When tetragonal MnB2H8 (I41/acd) is calculated with r²SCAN, the bulk over shear modulus is 2.33, the longitudinal sound speed is 5.46 km/s, the transverse sound speed is 2.85 km/s, the mean sound speed is 3.19 km/s, the Debye temperature is 473 K and the minimum lattice thermal conductivity is 1.5 W/(m K).

We ran r²SCAN on tetragonal Sc5Sb4S (I4/mmm) and found that its interband ε2 (3 eV) is 12 and its interband ε2 (5 eV) is 7.2.

When YAgAu (P4/mmm) is calculated with r²SCAN (remark: metallic, and in good metals electrons carry most of the heat), the bulk over shear modulus is 2.67, the longitudinal sound speed is 3.70 km/s, the transverse sound speed is 1.85 km/s, the mean sound speed is 2.08 km/s, the Debye temperature is 224 K and the minimum lattice thermal conductivity is 0.54 W/(m K).

When orthorhombic Mg-Ag-Ga compound MgAgGa (Pmma) is calculated with r²SCAN, the mean Bader charge (Mg) is 1.56 e, the mean Bader charge (Ag) is -0.99 e and the mean Bader charge (Ga) is -0.57 e.

When Y2ScZrSb4 (P2/m) is calculated with r²SCAN+rVV10 (remark: metallic, and in good metals electrons carry most of the heat), the bulk over shear modulus is 1.69, the longitudinal sound speed is 4.69 km/s, the transverse sound speed is 2.70 km/s, the mean sound speed is 3.00 km/s, the Debye temperature is 297 K and the minimum lattice thermal conductivity is 0.62 W/(m K).

When monoclinic potassium calcium hafnium oxide (K3Ca2HfO6) (C2/m) is calculated with r²SCAN, the Curie temperature is 98 K, the mean field temperature is 133 K, the Curie Weiss temperature is 133 K and the magnon bandwidth is 746 meV.

When monoclinic strontium yttrium plutonium oxide (Sr2YPuO6) (P21/c) is calculated with r²SCAN, the volume is 15.2 Å³/atom.

We ran r²SCAN on monoclinic calcium zinc germanide (CaZn3Ge2) (C2/m) and found that its reflectance (450 nm) is 59 %, its reflectance (550 nm) is 56 %, its reflectance (633 nm) is 56 % and its reflectance (650 nm) is 55 %.

When orthorhombic Y-Ni-Rh-Al compound Y2NiRhAl (Imm2) is calculated with r²SCAN, the field gradient Vzz (Rh) is -11.4 ×10²¹ V/m², the field gradient's asymmetry (Rh) is 0.89, the field gradient Vzz (Al) is 2.76 ×10²¹ V/m², the field gradient's asymmetry (Al) is 0.69, the quadrupole coupling size (Al) is 9.79 MHz and the highest NQR line (Al) is 2.73 MHz.

We ran r²SCAN on tetragonal Y-Pd-Pt-Al compound Y2PdPt3Al4 (P-4m2) and found that its resistivity times mean free path along worst axis is 28.3 ×10⁻¹⁶ Ω m².

When triclinic rubidium silver gold bromide (RbAgAuBr6) (P1) is calculated with HSE, the calculated least direct gap is 1.37 eV and the calculated band gap with spin-orbit coupling is 1.03 eV.

We ran r²SCAN on HfSe (I41md) and found that its formation energy is -1.30 eV/atom.